Simulation summary

hexagonal Ni7Sn intermetallic [P-6m2, no. 187], gold substituting for nickel (Au_Ni) (site 1 of 3), 1 in 21 by PBEsol+DMFT → highest long-lived on-site d-electron moment in the paramagnetic (PM) phase 0.332 μ_B, maximum instantaneous local moment of a d shell 1.048 μ_B
MnB2GeO6 [R-3] by PBEsol+DMFT → highest long-lived on-site d-electron moment in the paramagnetic (PM) phase 4.875 μ_B, maximum instantaneous local moment of a d shell 4.888 μ_B
monoclinic TaTiNb5V5 intermetallic [P2/m, no. 10] by PBEsol+DMFT → highest long-lived on-site d-electron moment in the paramagnetic (PM) phase 0.614 μ_B, maximum instantaneous local moment of a d shell 2.021 μ_B, effective mass enhancement 1.341
α-VSr2O4 by PBEsol+DMFT → highest long-lived on-site d-electron moment in the paramagnetic (PM) phase 0.683 μ_B, maximum instantaneous local moment of a d shell 1.575 μ_B
LiBa2Fe2N3 [C2/c], O substituting for N (6-fold site), 1 in 12 by PBEsol+DMFT → highest long-lived on-site d-electron moment in the paramagnetic (PM) phase 2.363 μ_B, maximum instantaneous local moment of a d shell 2.704 μ_B
tetragonal Rh4CoGa5 intermetallic [P4/mmm, no. 123] by PBEsol+DMFT → highest long-lived on-site d-electron moment in the paramagnetic (PM) phase 0.324 μ_B, maximum instantaneous local moment of a d shell 1.408 μ_B, effective mass enhancement 1.353
L21 AlCo2Ta by PBEsol+DMFT → highest long-lived on-site d-electron moment in the paramagnetic (PM) phase 0.496 μ_B, maximum instantaneous local moment of a d shell 1.457 μ_B
tetragonal MnSi2 (manganese silicide) [I4/mmm, no. 139], (001) slab, 11.0 Å film by PBEsol+DMFT → highest long-lived on-site d-electron moment in the paramagnetic (PM) phase 0.831 μ_B, maximum instantaneous local moment of a d shell 1.987 μ_B, effective mass enhancement 2.261
TiRuFeGe [F-43m], neutral Ge vacancy, 32-atom cell by PBEsol+DMFT → highest long-lived on-site d-electron moment in the paramagnetic (PM) phase 0.686 μ_B, maximum instantaneous local moment of a d shell 1.838 μ_B
hexagonal Zr2Co12P7 (zirconium cobalt phosphide) [P-6, no. 174], niobium substituting for zirconium (Nb_Zr) (18-fold site), 1 in 4 by PBEsol+DMFT → highest long-lived on-site d-electron moment in the paramagnetic (PM) phase 0.448 μ_B, maximum instantaneous local moment of a d shell 1.749 μ_B
tetragonal FeCoGa2 intermetallic [P4/mmm, no. 123], neutral gallium-site vacancy (V_Ga), 32-atom cell by PBEsol+DMFT → highest long-lived on-site d-electron moment in the paramagnetic (PM) phase 1.748 μ_B, maximum instantaneous local moment of a d shell 2.292 μ_B
tetragonal Fe2STe [P4mm, no. 99] by PBEsol+DMFT → highest long-lived on-site d-electron moment in the paramagnetic (PM) phase 0.397 μ_B, maximum instantaneous local moment of a d shell 1.829 μ_B, effective mass enhancement 1.591